First-principles data

trigonal InGa3Se2S2 (P3m1, trigonal), neutral selenium on the sulfur site (next to 3 In), 32-atom supercell, referenced to the pure elements | MACE-MPA-0+D3(BJ) (machine-learned potential) | formation energy: 0.2 eV
B6P (R-3m), neutral P-on-B antisite (next to 5 B and 1 P), 28-atom cell, P-rich | r2SCAN | formation energy: 5.1 eV
ZrSiC2 (R3m), neutral O interstitial, 28-atom cell, from the pure elements | MACE-MPA-0 (machine-learned potential) | formation energy: -3.6 eV
orthorhombic PdSe2, neutral selenium vacancy, 24-atom cell, Se-rich growth conditions | optB88-vdW (remark: doubtful: it includes the strain energy of another functional's geometry) | formation energy: 1.3 eV
orthorhombic InAlN2 (Pmn21, orthorhombic), neutral indium self-interstitial, 32-atom supercell, referenced to the pure elements | r²SCAN+D4 (remark: doubtful: it includes the strain energy of another functional's geometry) | formation energy: 7.5 eV
GeSiO4 (P21), neutral Ge vacancy, 24-atom cell, from the pure elements | r2SCAN (remark: doubtful: it includes the strain energy of another functional's geometry) | formation energy: 12.3 eV
hexagonal HfMoPb2S4 (P-6m2, hexagonal), neutral molybdenum vacancy, 32-atom supercell, referenced to the pure elements | PBE (remark: doubtful: it includes the strain energy of another functional's geometry) | formation energy: 3.2 eV
tetragonal CdS (I-4m2, tetragonal), neutral cadmium vacancy, 32-atom supercell at -0.5% equibiaxial strain parallel to (001), S-rich growth conditions | PBE+D3(BJ) (remark: doubtful: it includes the strain energy of another functional's geometry) | formation energy: 2.9 eV
GdScSi2 (Amm2), neutral Si vacancy (site 2 of 2), 28-atom cell, from the pure elements | PET-OMat-S (machine-learned potential) | formation energy: 2.3 eV
hexagonal WSSe (P-6m2, hexagonal), neutral sulfur vacancy (site 1 of 2), 48-atom supercell, referenced to the pure elements | PBE (remark: doubtful: it includes the strain energy of another functional's geometry) | formation energy: 3.1 eV
trigonal In2GaAs3 (P3m1, trigonal), neutral gallium on the indium site (site 2 of 2), 24-atom supercell, referenced to the pure elements | LDA (remark: doubtful: it includes the strain energy of another functional's geometry) | formation energy: -0.1 eV
quartz-type GeO2, neutral germanium vacancy, 27-atom cell, O-rich growth conditions | PW91 (remark: doubtful: it includes the strain energy of another functional's geometry) | formation energy: 6.5 eV
trigonal In2PAs (P3m1, trigonal), neutral arsenic on the phosphorus site, 36-atom supercell, referenced to the pure elements | PET-OMat-S+D3(BJ) (machine-learned potential) | formation energy: 0.0 eV
orthorhombic Al3AsSb2 (Imm2, orthorhombic), neutral aluminum vacancy (next to 2 As and 2 Sb), 30-atom supercell, referenced to the pure elements | PBE (remark: doubtful: it includes the strain energy of another functional's geometry) | formation energy: 2.6 eV
orthorhombic RuNbO4 (Cmmm, orthorhombic), neutral oxygen vacancy (next to 1 Nb and 2 Ru), 24-atom supercell, referenced to the pure elements | LAK (remark: doubtful: it includes the strain energy of another functional's geometry) | formation energy: 4.2 eV
trigonal Al2Cu (P-3m1, trigonal), neutral aluminum vacancy, 27-atom cell, Cu-rich growth conditions | MACE-MPA-0 (machine-learned potential) | formation energy: 0.6 eV
W2IrPt (Pmm2), neutral Pt vacancy, 32-atom cell, from the pure elements | PET-OMAD-S (machine-learned potential) | formation energy: 3.5 eV
tetragonal W2PtCuAl8 (P4/mmm, tetragonal), neutral tungsten vacancy (next to 8 Al and 2 Pt), 24-atom supercell, referenced to the pure elements | PW91 (remark: doubtful: it includes the strain energy of another functional's geometry) | formation energy: 2.1 eV
NiPtCd2Al8 (P2/m), neutral Al vacancy (next to 3 Cd and 1 Pt), 24-atom cell, from the pure elements | PET-OMat-S (machine-learned potential) | formation energy: 0.1 eV
tetragonal SnSi4Ge5 (I-4m2, tetragonal), neutral fluorine at an interstitial site, 30-atom supercell, referenced to the pure elements | r2SCAN | formation energy: -1.8 eV
rhombohedral Hf2W2C3 (R-3m, rhombohedral), neutral carbon on the hafnium site, 28-atom supercell, referenced to the pure elements | PBE | formation energy: 1.9 eV
monoclinic Hf2CuAl3 (Cm, monoclinic), neutral hafnium vacancy (site 2 of 2), 36-atom supercell, referenced to the pure elements | PBEsol | formation energy: 2.7 eV
hexagonal Ta3CN2 (P-6m2, hexagonal), neutral carbon vacancy, 24-atom supercell, referenced to the pure elements | revPBE (remark: doubtful: it includes the strain energy of another functional's geometry) | formation energy: 2.1 eV
rhombohedral Au5Sb (R32, rhombohedral), neutral antimony on the gold site (next to 9 Au and 3 Sb), 24-atom cell, Sb-rich growth conditions | PBEsol | formation energy: 0.5 eV
Tl4CdOCl4 (I4/mmm), neutral H interstitial, 30-atom cell, from the pure elements | SevenNet-0 (machine-learned potential) (remark: doubtful: it includes the strain energy of another functional's geometry) | formation energy: -0.5 eV
trigonal GeSi3 (P3m1, trigonal), neutral silicon vacancy (site 6 of 12), 48-atom cell, Si-rich growth conditions | PBEsol | formation energy: 3.3 eV
SnPtS2Se2 (Pm), neutral Pt-on-Se antisite (next to 2 Pt and 1 Sn), 24-atom cell, from the pure elements | rev-vdW-DF2 | formation energy: 1.2 eV
orthorhombic Cu5NiSn2 (Pmm2, orthorhombic), neutral tin vacancy (site 1 of 2), 32-atom supercell, referenced to the pure elements | PBE | formation energy: 1.7 eV
rhombohedral TaMo (R-3m, rhombohedral), neutral molybdenum vacancy (next to 6 Mo and 2 Ta), 32-atom cell, Ta-rich growth conditions | optB86b-vdW (remark: doubtful: it includes the strain energy of another functional's geometry) | formation energy: 4.1 eV
rhombohedral MgZn2O3 (R3, rhombohedral), neutral magnesium vacancy (site 1 of 2), 24-atom supercell, referenced to the pure elements | PBE (remark: doubtful: it includes the strain energy of another functional's geometry) | formation energy: 8.0 eV
hexagonal Ge3C (P-6m2, hexagonal), neutral carbon vacancy, 32-atom cell, Ge-rich growth conditions | LAK (remark: doubtful: it includes the strain energy of another functional's geometry) | formation energy: 2.9 eV
monoclinic GeSi3O8 (P2/m, monoclinic), neutral silicon vacancy (site 2 of 2), 48-atom supercell, referenced to the pure elements | PW91 (remark: doubtful: it includes the strain energy of another functional's geometry) | formation energy: 13.5 eV